Simulation summary

A Ru atom (bonded to 10 C) of intact adsorbed Ru(EtCp)2 on (2×2)-O/Ru(0001) (0.25 ML, hcp hollow) (adsorption density 0.99 nm⁻²) was studied in r2SCAN on r2SCAN+rVV10 geometries, where its Bader atomic charge q(Ru) in the electronic ground state equals 0.62 e, its Bader atomic charge q(Ru) in the core-hole final state, hole charge counted equals 0.36 e and its number of electrons gained by the adsorbate on core-hole formation from Bader analysis, which overestimates the charge transfer equals 0.58.

Within r2SCAN on r2SCAN+rVV10 geometries, a surface Ru atom (bonded to 6 Al and 4 Ru, and to C and Al of the adsorbate; 0.2 Å above the adsorbate-free surface's top heavy atom) beside intact adsorbed AlMe2Cl on clean RuAl(110) surface (adsorption density 1.00 nm⁻²) (remark: at best metastable, as a reacted form is lower) is found to have a Bader atomic charge q(Ru) in the electronic ground state of -1.86 e and a Bader atomic charge q(Ru) in the core-hole final state, hole charge counted of -1.60 e.